Simulation summary

Fe6Co3Pt4Ni3 [Cmmm], Ir substituting for Co (next to 8 Fe and 4 Pt), 1 in 6; r2SCAN; density of states N(E) averaged over approximately E_F ± 0.4 eV: 0.586 states/eV per atom; DOS spin polarization near E_F: -53.84 %; net magnetic moment of the simulation cell (spin only): 54.97 μB; maximum site-projected spin moment: 3.242 μB
Ag2Zn8Ga(001) surface [C2/m], 19.0 Å film; HISS (remark: doubtful: it includes the strain energy of another functional's geometry); surface energy per unit area: 0.94 J/m^2